Computed values

crystal & space group & case & functional & remark & result \\
\hline
Mg10TlPb & C2 & - & PET-MAD-S 1.6 (machine-learned potential) & without LO-TO splitting & highest zone-center phonon 246 cm⁻¹ \\
Zn2InGa3O8 & R-3m & - & GGA-PBE & - & electron effective mass 0.22 electron masses \\
Ta2W2Se5Te3 & P3m1 & -1.5% biaxial strain in the (0001) plane & PBE+D3(BJ) & doubtful: the average over energy may be far from the value at the Fermi level itself, and can even change the other way & density of states within about 0.4 eV of the Fermi level 0.447 states/eV per atom \\
cubic perovskite SrVO3 & - & at 12 GPa & r²SCAN & - & calculated band gap 0.00 eV \\
MgZnSSe & R3m & - & RPBE & - & elastic constant C33 91.73 GPa; elastic constant C44 16.03 GPa \\
WGeO4 & Pnna & - & GGA-PBE & - & calculated band gap 1.43 eV \\
FeNiB2 & Pmn2_1 & -1% biaxial strain in the (001) plane & GGA-PBEsol & - & energy relative to the unstrained cell 2.508 meV/atom; mean in-plane stress, positive in tension -5.367 GPa \\
NiFe & P2/m & +2.25% shear strain between [100] and [010] & EAM (force field) & - & energy relative to the unstrained cell 4.257 meV/atom; shear stress 5.743 GPa \\